DFT results

[transition-state theory on RPBE//r2SCAN+rVV10] fluorinated rutile SnO2(110) (9.3 F/nm²), ligand transfer F* + TiCl4 → Cl* + TiFCl3, which hands Cl to a top Sn atom (originally bonded to 5 O and 1 F), periodic surface cell, 1.29 nm² in area (remark: r2SCAN+rVV10 missed its lab check on barriers; a higher saddle may lie on the way; sensitive to the slab's thickness): log10 of the rate of crossing the barrier in s⁻¹ (from the gas at 1 Torr, per free site, 150 °C) = -14.4, log10 of the rate of crossing the barrier in s⁻¹ (from the gas at 1 Torr, per free site, 250 °C) = -11.6, log10 of the rate of crossing the barrier in s⁻¹ (from the gas at 1 Torr, per free site, 350 °C) = -9.6